DFT results

* Ir(111)-(2×2) with 0.25 ML of O in fcc sites, C atom (bonded to 3 H and O) of intact adsorbed MeOH, adsorbed at a surface density of 0.98 × 10¹⁴ per cm²: PBEsol ΔSCF on r2SCAN+rVV10 geometries BE(C 1s) relative to the Fermi edge with single-line experimental calibration 285.94 eV